[r²SCAN] orthorhombic MgCu2SnSe2S2 (space group P222, #16), 2 + 2 superlattice: average distance from Se to its 4 nearest neighbors = 2.495 angstrom
[HSE06] monoclinic LiCuAl2Se2S2 (space group C2, #5), 1 + 1 superlattice: average distance from Se to its 4 nearest neighbors = 2.433 angstrom, average distance from S to its 4 nearest neighbors = 2.329 angstrom